Q: What does TASK give for PbTiO3 (space group R-3c)?
A: The E_onset (α = 10 μm⁻¹) is 3.422 eV, the power reflection coefficient at 589 nm is 20.72 %, the n at 589 nm is 2.671, the imaginary refractive index (589 nm) is 0.000, the n at 193 nm is 2.553 and the imaginary refractive index (193 nm) is 1.341.
Measurements on PbTiO3 (P4mm) find a refractive index of 2.668 (ceramic, at 633 nm).

Task: estimate the GW (G₀W₀@r2SCAN) result for Li8WSe3O16 (space group P2).
Answer: E_onset (α = 10 μm⁻¹) 5.852 eV, power reflection coefficient at 589 nm 8.398 %, n at 589 nm 1.816, imaginary refractive index (589 nm) 0.000, n at 193 nm 2.226 and imaginary refractive index (193 nm) 0.397

Task: estimate the DD-RSH-CAM result for MgMoN2 (space group P63/mmc) (+4.5% shear, axes [11-20] and [0001]).
Answer: E_onset (α = 10 μm⁻¹) 2.893 eV, power reflection coefficient at 589 nm 31.25 %, n at 589 nm 3.535, imaginary refractive index (589 nm) 0.000, n at 193 nm 3.115 and imaginary refractive index (193 nm) 1.895

Q: What does DD-RSH-CAM give for Sr2AlTaO6 (space group P4/mmm) (P4/mmm site ordering, fraction of unlike pairs = 67%)?
A: The E_onset (α = 10 μm⁻¹) is 6.138 eV, the power reflection coefficient at 589 nm is 10.22 %, the n at 589 nm is 1.940, the imaginary refractive index (589 nm) is 0.000, the n at 193 nm is 2.502 and the imaginary refractive index (193 nm) is 0.329.

Task: estimate the DFT (r2SCAN) result for cubic SrTiO3 (space group Pm-3m) (+1.5% shear, axes [001] and [110]).
Answer: E_onset (α = 10 μm⁻¹) 3.060 eV, power reflection coefficient at 589 nm 18.97 %, n at 589 nm 2.543, imaginary refractive index (589 nm) 0.000, n at 193 nm 1.642 and imaginary refractive index (193 nm) 0.817
In the lab, unstrained SrTiO3 (cubic, Pm-3m) shows a refractive index of 2.409 (at 589 nm, synthetic).

Q: What does DFT (r2SCAN) give for Ga2AlN2P (space group Imm2) (biaxial ε∥ = -0.5%, (010) plane)?
A: The E_onset (α = 10 μm⁻¹) is 3.401 eV, the power reflection coefficient at 589 nm is 22.85 %, the n at 589 nm is 2.831, the imaginary refractive index (589 nm) is 0.049, the n at 193 nm is 2.654 and the imaginary refractive index (193 nm) is 1.829.

Q: What does hybrid DFT (HSE06) give for MgAg2F8 (space group I422)?
A: The E_onset (α = 10 μm⁻¹) is 3.775 eV, the power reflection coefficient at 589 nm is 7.561 %, the n at 589 nm is 1.758, the imaginary refractive index (589 nm) is 0.000, the n at 193 nm is 1.132 and the imaginary refractive index (193 nm) is 1.301.

Task: estimate the SCAN0 result for Ga2SiSe (space group I-42d) (+1.5% shear, axes [100] and [001]).
Answer: E_onset (α = 10 μm⁻¹) 3.106 eV, power reflection coefficient at 589 nm 28.44 %, n at 589 nm 3.285, imaginary refractive index (589 nm) 0.000, n at 193 nm 2.262 and imaginary refractive index (193 nm) 2.880

Q: What does ωB97X give for HfZrSi2C4 (space group P3m1) (+4.5% biaxial (0001) strain at constant perpendicular cell length)?
A: The E_onset (α = 10 μm⁻¹) is 6.258 eV, the power reflection coefficient at 589 nm is 18.05 %, the n at 589 nm is 2.478, the imaginary refractive index (589 nm) is 0.000, the n at 193 nm is 4.071 and the imaginary refractive index (193 nm) is 0.783.

Q: What does DFT-PBEsol give for NaBrF2 (space group R-3m) (biaxial ε∥ = -1.2%, (0001) plane)?
A: The E_onset (α = 10 μm⁻¹) is 4.969 eV, the power reflection coefficient at 589 nm is 7.448 %, the n at 589 nm is 1.751, the imaginary refractive index (589 nm) is 0.002, the n at 193 nm is 0.867 and the imaginary refractive index (193 nm) is 2.089.

Q: What does DFT-PBEsol give for Ba2MgSeO6 (space group Fm-3m) (biaxial ε∥ = -1.2%, (001) plane)?
A: The E_onset (α = 10 μm⁻¹) is 5.621 eV, the power reflection coefficient at 589 nm is 14.76 %, the n at 589 nm is 2.227, the imaginary refractive index (589 nm) is 0.196, the n at 193 nm is 2.487 and the imaginary refractive index (193 nm) is 0.469.

Task: estimate the DFT-PBEsol result for PbSe (space group I-43m).
Answer: E_onset (α = 10 μm⁻¹) 2.123 eV, n at 193 nm 0.578 and imaginary refractive index (193 nm) 1.476
Experimentally, PbSe (Fm-3m) has a refractive index of 4.59 (at 3000 nm, average of several specimens, reflection).